First-principles data

| crystal | space group | case | theory | remark | result | experiment |
|---|---|---|---|---|---|---|
| WCl₃Br | Immm | neutral Br self-interstitial, 30-atom simulation cell | HSE06+D3(BJ) | - | calculated energy separation between the highest filled and lowest empty states 0.787 eV; total spin magnetic moment of the cell 1 Bohr magnetons; highest spin moment of any atom 0.438 Bohr magnetons | - |
| Mo₂WNb₃ | Imma | (001) slab, 13.6 Å thin film | SG4 | - | electron work function 4.54 eV | - |
| chalcopyrite GaInSb₂ | - | (110) slab, 6.7 Å thin film | HSE06 | - | calculated band gap 0.66 eV | bulk Ga0.5In0.5Sb (alloy, F-43m): band gap = 0.34 eV |
| InHS | P-1 | neutral Li interstitial, 24-atom cell | r2SCAN+D3(BJ) | - | calculated widest DOS gap near the Fermi level EF 1.593 eV; calculated energy separation between the highest filled and lowest empty states 0.000 eV | - |
| PdYMg₂ | Cmcm | (001) slab, 12.4 Å thin film | r²SCAN | - | electron work function 3.23 eV | - |
| Al₉TaTi₂ | P1̄ | Cd replacing Al (site 3 of 4), substitution level 1/18 | r2SCAN-L | doubtful: it includes the strain energy of another functional's geometry | substitution energy 1.52 eV | - |
| Cs2TaSI5 | I4mm | - | BEEF-vdW | - | calculated widest DOS gap near the Fermi level EF 0.963 eV; calculated energy separation between the highest filled and lowest empty states 0.963 eV | - |
| AuLaBa₂ | P4mm | (110) slab, 8.3 Å thin film | HSEsol+SOC | - | density of states within about 0.2 eV of the Fermi energy 1.106 states/eV per atom | - |
| InSb3S6 | Cmc21 | sheet, 2 layers | r2SCAN+D3(BJ) | - | cleavage energy Ecl 0.43 J/m^2 | - |
| Ni₄Pt₇CoFe₂ | P4mm | - | PBEsol | - | E_form -0.12 eV per atom | - |
| Sc3BiSeS5 | P21/m | - | r²SCAN | - | mixing energy relative to Sc₃BiS₆ and Sc₃BiSe₆ in the P21/m structure -0.364 meV per atom | - |
| BiMnCuSe₃ | P2₁/m | (010) slab, 3.9 Å thin film | PBEsol | not the ground state | net magnetization 0.83 Bohr magnetons per atom | - |
| Ga₅SbAs₂Se₃ | Pmm2 | - | LDA | - | volume 24.2 Å3/atom | - |
| Ca₂Ge₃O₈ | C2/m | (110) slab, 5.1 Å thin film | HSE06 | - | ionization potential (IP) 8.04 eV | - |
| Au₂Cu₂RbK₃Cl₄Br₈ | P4̄m2 | - | HSE06 | doubtful: the cell and its end members may not have kept one structure | mixing energy relative to Rb₂CuAuCl₂Br₄ and K₂CuAuCl₂Br₄ in the I4/mmm structure 0.070 meV per atom | - |
| Y3FeAg | P21/m | (010) surface, 3.8 Å film | HSE06 | doubtful: it includes the strain energy of another functional's geometry | surface energy σ 1.02 J/m^2 | - |